compound, case, method, remark, "log10 θeq of the intact molecule at 250 °C, neglecting reactions"
amorphous Si3N4 with 4.3 NH2 and 4.3 NH per nm², "benzaldehyde adsorbed, 1.16 nm² cell, gas at 10 Pa", transition-state theory on optB88-vdW//r2SCAN+rVV10, not checked against measurements; one patch of a glass that a learned potential made; the slab has a lower form, -5.4
bare Cu(111), "RuO4 adsorbed on a full inhibitor layer of butylamine (bound by BuNH2 → C4H10N* + ½ H2; 6.1 per nm²), less one molecule per cell,, 1.48 nm² cell, gas at 10 Pa", transition-state theory on optB88-vdW//r2SCAN+rVV10, not checked against measurements; with estimated vibrations, 0.0
a-SiO2 with an OH site density of 4.1 sites/nm², "tetrakis(dimethylamido)molybdenum adsorbed on a full inhibitor layer of acetic acid (bound by AcOH + OH* → C2H3O2* + H2O; 3.4 per nm²), less one molecule per cell,, 1.45 nm² cell, gas at 10 Pa", transition-state theory on rev-vdW-DF2//r2SCAN+rVV10, not checked against measurements; one patch of a glass that a learned potential made; the slab has a lower form; with estimated vibrations, -13.0
a-Al2O3 with an OH site density of 7.2 sites/nm², "isopropoxodimethylaluminium adsorbed on a full inhibitor layer of acetic acid (bound by AcOH + OH* → C2H3O2* + H2O; 5.4 per nm²), less one molecule per cell,, 1.11 nm² cell, gas at 10 Pa", transition-state theory on r2SCAN+rVV10, not checked against measurements; one patch of a glass that a learned potential made; the reference layer relaxed to a lower form; the slab has a lower form; with estimated vibrations, -1.3